First-principles data

## FrReF6 (R-3m)
r2SCAN shifted to the HSE06 gap results
zero-frequency electronic refractive index: 1.55
optical permittivity ε_opt: 2.40
RI at 589 nm: 1.46
birefringence Δn at long wavelengths: 0.023
optical birefringence at 589 nm: 0.159
direct-transition absorption onset at α = 1 × 10⁴ cm⁻¹: 1.99 eV

## BiMg2H (Pnma, no. 62)
r2SCAN shifted to the HSE06 gap results
zero-frequency electronic refractive index: 3.55
optical permittivity ε_opt: 12.6
RI at 589 nm: 4.96
birefringence Δn at long wavelengths: 0.264
optical birefringence at 589 nm: 0.704
direct-transition absorption onset at α = 1 × 10⁴ cm⁻¹: 1.36 eV

## BeSiAsP (I2_12_12_1, no. 24)
r2SCAN shifted to the HSE06 gap results
zero-frequency electronic refractive index: 2.98
optical permittivity ε_opt: 8.91
RI at 589 nm: 3.23
birefringence Δn at long wavelengths: 0.010
optical birefringence at 589 nm: 0.013
direct-transition absorption onset at α = 1 × 10⁴ cm⁻¹: 2.90 eV

## WF5 (C2/c)
r2SCAN+U+rVV10 shifted to the HSE06 gap results
zero-frequency electronic refractive index: 1.70
optical permittivity ε_opt: 2.89
RI at 589 nm: 1.73
birefringence Δn at long wavelengths: 0.112
optical birefringence at 589 nm: 0.139
direct-transition absorption onset at α = 1 × 10⁴ cm⁻¹: 2.65 eV

## CuSnAsS4 (Imma)
r2SCAN shifted to the HSE06 gap results
zero-frequency electronic refractive index: 3.37
optical permittivity ε_opt: 11.3
RI at 589 nm: 4.06
birefringence Δn at long wavelengths: 0.005
optical birefringence at 589 nm: 0.220
direct-transition absorption onset at α = 1 × 10⁴ cm⁻¹: 1.51 eV

## Rb2SeBr6 (Fm-3m, no. 225)
r2SCAN+rVV10 shifted to the HSE06 gap results
zero-frequency electronic refractive index: 2.33
optical permittivity ε_opt: 5.45
RI at 589 nm: 2.66
direct-transition absorption onset at α = 1 × 10⁴ cm⁻¹: 2.68 eV
calculated excess of the optical onset over the energy gap: 0.34 eV
direct-transition absorption onset at α = 10 × 10⁴ cm⁻¹: 2.72 eV

## C6H7N3 (P2_1/c, no. 14)
r2SCAN+rVV10 shifted to the HSE06 gap results
zero-frequency electronic refractive index: 1.74
optical permittivity ε_opt: 3.02
RI at 589 nm: 1.79
birefringence Δn at long wavelengths: 0.406
optical birefringence at 589 nm: 0.477
Abbe number: 20

## PbCa5Se6 (C2/m, no. 12)
r2SCAN+rVV10 shifted to the HSE06 gap results
zero-frequency electronic refractive index: 2.42
optical permittivity ε_opt: 5.84
RI at 589 nm: 2.56
birefringence Δn at long wavelengths: 0.004
optical birefringence at 589 nm: 0.006
Abbe number: 13

## MnCs4Ge3Br12 (Im-3m, no. 229)
r2SCAN+U+rVV10 shifted to the HSE06 gap results
zero-frequency electronic refractive index: 2.33
optical permittivity ε_opt: 5.42
RI at 589 nm: 2.86
direct-transition absorption onset at α = 1 × 10⁴ cm⁻¹: 2.13 eV
calculated excess of the optical onset over the energy gap: 0.02 eV
direct-transition absorption onset at α = 10 × 10⁴ cm⁻¹: 2.44 eV

## InVCl2F (P4/mmm)
r2SCAN+U shifted to the HSE06 gap results
zero-frequency electronic refractive index: 2.06
optical permittivity ε_opt: 4.26
RI at 589 nm: 2.16
birefringence Δn at long wavelengths: 0.010
optical birefringence at 589 nm: 0.014
direct-transition absorption onset at α = 1 × 10⁴ cm⁻¹: 2.93 eV

## zinc-blende beryllium sulfide
r2SCAN shifted to the HSE06 gap results
zero-frequency electronic refractive index: 2.22
optical permittivity ε_opt: 4.92
RI at 589 nm: 2.27
Abbe number: 33
direct-transition absorption onset at α = 1 × 10⁴ cm⁻¹: 6.79 eV
calculated excess of the optical onset over the energy gap: 2.71 eV

## CdNaAsO4 (Pnma, no. 62)
r2SCAN shifted to the HSE06 gap results
zero-frequency electronic refractive index: 1.73
optical permittivity ε_opt: 3.00
RI at 589 nm: 1.76
birefringence Δn at long wavelengths: 0.019
optical birefringence at 589 nm: 0.017
Abbe number: 40

## Pu2SeF4 (R-3m)
r2SCAN shifted to the HSE06 gap results
zero-frequency electronic refractive index: 2.07
optical permittivity ε_opt: 4.29
RI at 589 nm: 2.17
birefringence Δn at long wavelengths: 0.027
optical birefringence at 589 nm: 0.029
direct-transition absorption onset at α = 1 × 10⁴ cm⁻¹: 2.33 eV

## PoCl6F2 (P-1, no. 2)
r2SCAN+rVV10 shifted to the HSE06 gap results
zero-frequency electronic refractive index: 2.06
optical permittivity ε_opt: 4.26
RI at 589 nm: 2.22
birefringence Δn at long wavelengths: 0.635
optical birefringence at 589 nm: 0.823
direct-transition absorption onset at α = 1 × 10⁴ cm⁻¹: 2.04 eV

## Hg3(AsO4)Br (P213)
r2SCAN shifted to the HSE06 gap results
zero-frequency electronic refractive index: 2.35
optical permittivity ε_opt: 5.52
RI at 589 nm: 2.53
Abbe number: 8.1
direct-transition absorption onset at α = 1 × 10⁴ cm⁻¹: 3.09 eV
calculated excess of the optical onset over the energy gap: 0.08 eV

## MnCaTeO6 (P-31c, no. 163)
r2SCAN+U shifted to the HSE06 gap results
zero-frequency electronic refractive index: 2.01
optical permittivity ε_opt: 4.02
RI at 589 nm: 2.07
birefringence Δn at long wavelengths: 0.151
optical birefringence at 589 nm: 0.174
Abbe number: 23

## NaPbGaF6 (P312)
r2SCAN shifted to the HSE06 gap results
zero-frequency electronic refractive index: 1.55
optical permittivity ε_opt: 2.39
RI at 589 nm: 1.56
birefringence Δn at long wavelengths: 0.000
optical birefringence at 589 nm: 0.001
Abbe number: 48

## Ba2IF3 (P-3m1)
r2SCAN shifted to the HSE06 gap + SOC results
zero-frequency electronic refractive index: 1.77
optical permittivity ε_opt: 3.12
RI at 589 nm: 1.80
birefringence Δn at long wavelengths: 0.024
optical birefringence at 589 nm: 0.025
Abbe number: 37

## GePN3 (P21)
r2SCAN shifted to the HSE06 gap results
zero-frequency electronic refractive index: 2.03
optical permittivity ε_opt: 4.10
RI at 589 nm: 2.06
birefringence Δn at long wavelengths: 0.095
optical birefringence at 589 nm: 0.107
Abbe number: 40

## Cr2S2BrCl (Pmm2)
r2SCAN+rVV10 shifted to the HSE06 gap results
zero-frequency electronic refractive index: 2.62
optical permittivity ε_opt: 6.84
RI at 589 nm: 3.18
birefringence Δn at long wavelengths: 0.563
optical birefringence at 589 nm: 1.564
direct-transition absorption onset at α = 1 × 10⁴ cm⁻¹: 1.83 eV

## AlHgTlF6 (Imma, no. 74)
r2SCAN shifted to the HSE06 gap results
zero-frequency electronic refractive index: 1.66
optical permittivity ε_opt: 2.75
RI at 589 nm: 1.69
birefringence Δn at long wavelengths: 0.008
optical birefringence at 589 nm: 0.007
Abbe number: 34

## RbK2NpO5 (Immm)
r2SCAN shifted to the HSE06 gap + SOC results
zero-frequency electronic refractive index: 1.83
optical permittivity ε_opt: 3.35
RI at 589 nm: 1.89
birefringence Δn at long wavelengths: 0.028
optical birefringence at 589 nm: 0.018
Abbe number: 17

## InMgTlCl6 (P-31c, no. 163)
r2SCAN+rVV10 shifted to the HSE06 gap results
zero-frequency electronic refractive index: 1.79
optical permittivity ε_opt: 3.22
RI at 589 nm: 1.83
birefringence Δn at long wavelengths: 0.011
optical birefringence at 589 nm: 0.013
Abbe number: 29

## N2S3O2 (C2/c, no. 15)
r2SCAN+rVV10 shifted to the HSE06 gap results
zero-frequency electronic refractive index: 2.24
optical permittivity ε_opt: 5.00
RI at 589 nm: 2.75
birefringence Δn at long wavelengths: 1.248
optical birefringence at 589 nm: 2.216
direct-transition absorption onset at α = 1 × 10⁴ cm⁻¹: 2.30 eV

## PdTl2I2Br2 (Pmm2, no. 25)
r2SCAN+rVV10 shifted to the HSE06 gap results
zero-frequency electronic refractive index: 2.28
optical permittivity ε_opt: 5.18
RI at 589 nm: 2.47
birefringence Δn at long wavelengths: 0.277
optical birefringence at 589 nm: 0.436
direct-transition absorption onset at α = 1 × 10⁴ cm⁻¹: 2.36 eV

## silica (Cmcm, no. 63)
r2SCAN shifted to the HSE06 gap results
zero-frequency electronic refractive index: 1.38
optical permittivity ε_opt: 1.91
RI at 589 nm: 1.39
birefringence Δn at long wavelengths: 0.001
optical birefringence at 589 nm: 0.001
Abbe number: 87
experimental value: SiO2 (amorphous): refractive index 1.458 (visible), electronic permittivity 2.13; SiO2 (phase not stated): size of the birefringence 0.009

## SrCuHF6 (P-1, no. 2)
r2SCAN shifted to the HSE06 gap results
zero-frequency electronic refractive index: 1.57
optical permittivity ε_opt: 2.46
RI at 589 nm: 1.60
birefringence Δn at long wavelengths: 0.254
optical birefringence at 589 nm: 0.285
Abbe number: 28

## NdGeBO5 (P2_1/c, no. 14)
r2SCAN shifted to the HSE06 gap results
zero-frequency electronic refractive index: 1.79
optical permittivity ε_opt: 3.20
RI at 589 nm: 1.81
birefringence Δn at long wavelengths: 0.020
optical birefringence at 589 nm: 0.021
Abbe number: 60

## Ho2DyRb3S6 (C2/m, no. 12)
r2SCAN+rVV10 shifted to the HSE06 gap results
zero-frequency electronic refractive index: 2.15
optical permittivity ε_opt: 4.62
RI at 589 nm: 2.25
birefringence Δn at long wavelengths: 0.084
optical birefringence at 589 nm: 0.106
Abbe number: 16

## Am3GaO6 (Cmc2_1, no. 36)
r2SCAN shifted to the HSE06 gap results
zero-frequency electronic refractive index: 2.21
optical permittivity ε_opt: 4.88
RI at 589 nm: 2.38
birefringence Δn at long wavelengths: 0.036
optical birefringence at 589 nm: 0.064
Abbe number: 5.7

## MgY2GeO6 (R-3, no. 148)
r2SCAN shifted to the HSE06 gap results
zero-frequency electronic refractive index: 1.94
optical permittivity ε_opt: 3.75
RI at 589 nm: 1.96
birefringence Δn at long wavelengths: 0.052
optical birefringence at 589 nm: 0.054
Abbe number: 51

## K3Ni2O4 (P21/m)
r2SCAN+U shifted to the HSE06 gap results
zero-frequency electronic refractive index: 1.93
optical permittivity ε_opt: 3.73
RI at 589 nm: 2.18
birefringence Δn at long wavelengths: 0.403
optical birefringence at 589 nm: 0.818
direct-transition absorption onset at α = 1 × 10⁴ cm⁻¹: 2.29 eV